Within r²SCAN, palladium indium bismuth phosphide (Pd₇InBi₂P₂) (I4/mmm, No. 139) is found to have a stiffness coefficient c11 of 159 GPa, a stiffness coefficient c12 of 112 GPa, a stiffness coefficient c13 of 83.0 GPa, a stiffness coefficient c33 of 174 GPa, a stiffness coefficient c44 of 25.5 GPa and a stiffness coefficient c66 of 74.6 GPa.

Within r2SCAN+U, orthorhombic AlFeO₃ is found to have a stiffness coefficient c11 of 337 GPa, a stiffness coefficient c12 of 145 GPa, a stiffness coefficient c13 of 131 GPa, a stiffness coefficient c22 of 319 GPa, a stiffness coefficient c23 of 144 GPa and a stiffness coefficient c33 of 309 GPa.

Within r²SCAN, the Ba-Zn compound BaZn (Cmcm, No. 63) is found to have a stiffness coefficient c11 of 34.8 GPa, a stiffness coefficient c12 of 13.4 GPa, a stiffness coefficient c13 of 18.6 GPa, a stiffness coefficient c22 of 30.3 GPa, a stiffness coefficient c23 of 19.3 GPa and a stiffness coefficient c33 of 30.3 GPa.

Within r2SCAN+rVV10, the Sr-Au-Bi compound Sr₃Au₂Bi₂ (C2/m, No. 12) is found to have a stiffness coefficient c44 of 26.8 GPa, a stiffness coefficient c55 of 22.0 GPa, a stiffness coefficient c66 of 13.2 GPa, a stiffness coefficient c15 of 6.1 GPa, a stiffness coefficient c25 of 0.4 GPa and a stiffness coefficient c35 of 9.3 GPa.

Within r²SCAN, ordered Mg₀.₇₅Cd₀.₁₂₅Zn₀.₁₂₅O (P4/mmm, No. 123) is found to have a stiffness coefficient c11 of 276 GPa, a stiffness coefficient c12 of 107 GPa, a stiffness coefficient c13 of 108 GPa, a stiffness coefficient c33 of 287 GPa, a stiffness coefficient c44 of 122 GPa and a stiffness coefficient c66 of 119 GPa.

Within r2SCAN+rVV10, La₅SbTe₅ (C2/m, No. 12) is found to have a stiffness coefficient c11 of 86.4 GPa, a stiffness coefficient c12 of 12.7 GPa, a stiffness coefficient c13 of 31.8 GPa, a stiffness coefficient c22 of 132 GPa, a stiffness coefficient c23 of 13.4 GPa and a stiffness coefficient c33 of 89.3 GPa.

PdAuSb4 (P21/c) was studied in r²SCAN, where its stiffness coefficient c44 equals 30.0 GPa, its stiffness coefficient c55 equals 30.3 GPa, its stiffness coefficient c66 equals 30.1 GPa, its stiffness coefficient c15 equals -1.5 GPa, its stiffness coefficient c25 equals 0.1 GPa and its stiffness coefficient c35 equals -0.6 GPa.

Within r2SCAN+U, aluminum titanium tungsten oxide (AlTiW₂O₈) (P1̄, No. 2) is found to have a stiffness coefficient c11 of 381 GPa, a stiffness coefficient c12 of 149 GPa, a stiffness coefficient c13 of 175 GPa, a stiffness coefficient c22 of 376 GPa, a stiffness coefficient c23 of 188 GPa and a stiffness coefficient c33 of 318 GPa.

Within r²SCAN, the Sr-Mg-In compound Sr₂Mg₁₂In₇ (P3̄, No. 147) (remark: elastically unstable) is found to have a stiffness coefficient c15 of -3.8 GPa.

Within r²SCAN, cesium uranium tungsten oxide (Cs₂U₂W₂O₁₃) (P1̄, No. 2) is found to have a stiffness coefficient c45 of -10.0 GPa, a stiffness coefficient c46 of -1.8 GPa and a stiffness coefficient c56 of 0.4 GPa.

Within r²SCAN, rubidium gallium oxide (Rb₃GaO₃) (C2/m, No. 12) is found to have a stiffness coefficient c11 of 79.4 GPa, a stiffness coefficient c12 of 19.7 GPa, a stiffness coefficient c13 of 44.3 GPa, a stiffness coefficient c22 of 58.3 GPa, a stiffness coefficient c23 of 23.1 GPa and a stiffness coefficient c33 of 55.9 GPa.

Ti3RhPdIn3 (P-6) was studied in r²SCAN, where its stiffness coefficient c11 equals 206 GPa, its stiffness coefficient c12 equals 96.5 GPa, its stiffness coefficient c13 equals 94.3 GPa, its stiffness coefficient c33 equals 147 GPa and its stiffness coefficient c44 equals 61.9 GPa.

Within r²SCAN, scandium hafnium nitride (ScHf₅N₄) (C2/m, No. 12) is found to have a stiffness coefficient c11 of 387 GPa, a stiffness coefficient c12 of 122 GPa, a stiffness coefficient c13 of 146 GPa, a stiffness coefficient c22 of 398 GPa, a stiffness coefficient c23 of 85.0 GPa and a stiffness coefficient c33 of 342 GPa.

Sc₃SiC₃ (Cmcm, No. 63) was studied in r²SCAN, where its stiffness coefficient c44 equals 88.2 GPa, its stiffness coefficient c55 equals 80.5 GPa and its stiffness coefficient c66 equals 99.4 GPa.

Within r²SCAN, Ru2SbAs3 (Pm) is found to have a stiffness coefficient c11 of 297 GPa, a stiffness coefficient c12 of 97.4 GPa, a stiffness coefficient c13 of 98.9 GPa, a stiffness coefficient c22 of 247 GPa, a stiffness coefficient c23 of 40.7 GPa and a stiffness coefficient c33 of 355 GPa.

Within r2SCAN+rVV10, Pt2SnS6 (C2/m) is found to have a stiffness coefficient c11 of 35.8 GPa, a stiffness coefficient c12 of 17.0 GPa, a stiffness coefficient c13 of 19.9 GPa, a stiffness coefficient c22 of 175 GPa, a stiffness coefficient c23 of 44.3 GPa and a stiffness coefficient c33 of 157 GPa.

Within r2SCAN+rVV10, thallium strontium protactinium sulfide (Tl₃Sr₂PaS₆) (C2/m, No. 12) is found to have a stiffness coefficient c46 of 9.5 GPa.

the Ba-Ir-Ag compound Ba₄Ir₃Ag (Pm, No. 6) was studied in r²SCAN, where its stiffness coefficient c44 equals 15.4 GPa, its stiffness coefficient c55 equals 14.5 GPa, its stiffness coefficient c66 equals 17.0 GPa, its stiffness coefficient c15 equals -5.4 GPa, its stiffness coefficient c25 equals -1.5 GPa and its stiffness coefficient c35 equals 0.4 GPa.

SrAlSiN3 (P21) was studied in r²SCAN, where its stiffness coefficient c11 equals 310 GPa, its stiffness coefficient c12 equals 70.1 GPa, its stiffness coefficient c13 equals 128 GPa, its stiffness coefficient c22 equals 372 GPa, its stiffness coefficient c23 equals 89.9 GPa and its stiffness coefficient c33 equals 289 GPa.

Within r2SCAN+rVV10, BiY₄AsTe₂ (P2/m, No. 10) is found to have a stiffness coefficient c44 of 58.3 GPa, a stiffness coefficient c55 of 55.6 GPa, a stiffness coefficient c66 of 42.4 GPa, a stiffness coefficient c15 of -21.2 GPa, a stiffness coefficient c25 of 20.9 GPa and a stiffness coefficient c35 of -1.2 GPa.

Within r²SCAN, K2PtTe3O12 (R-3m) is found to have a stiffness coefficient c11 of 257 GPa, a stiffness coefficient c12 of 67.8 GPa, a stiffness coefficient c13 of 60.5 GPa, a stiffness coefficient c33 of 175 GPa, a stiffness coefficient c44 of 82.3 GPa and a stiffness coefficient c14 of 15.4 GPa.

K₂CeN₆O₁₈ (P2₁/c, No. 14) was studied in r²SCAN, where its stiffness coefficient c11 equals 29.9 GPa, its stiffness coefficient c12 equals 18.8 GPa, its stiffness coefficient c13 equals 13.5 GPa, its stiffness coefficient c22 equals 36.3 GPa, its stiffness coefficient c23 equals 15.8 GPa and its stiffness coefficient c33 equals 27.8 GPa.

Within r²SCAN, ordered Sc₂Se₀.₅S₂.₅ (C2/m, No. 12) is found to have a stiffness coefficient c44 of 37.1 GPa, a stiffness coefficient c55 of 23.7 GPa, a stiffness coefficient c66 of 37.3 GPa, a stiffness coefficient c15 of -5.6 GPa, a stiffness coefficient c25 of -6.0 GPa and a stiffness coefficient c35 of -12.2 GPa.

Pd4InSb12 (Im-3) was studied in r2SCAN+rVV10, where its stiffness coefficient c11 equals 133 GPa, its stiffness coefficient c12 equals 55.2 GPa and its stiffness coefficient c44 equals 20.5 GPa.